{"compound": "Cl_O in a-InGaZnO₄ (cooling rate 270 K/ps)", "system": "charge -1, as a chloride ion, with two electrons trapped near it, with Cl bonded to Zn at 2.28 Å, Zn at 2.55 Å, In at 2.76 Å", "method": "r2SCAN", "remark": "a learned potential made the glass", "largest harmonic vibrational wavenumber with only the defect atoms free to move [cm^-1]": 250, "Bader charge on that Cl atom [e]": -0.67}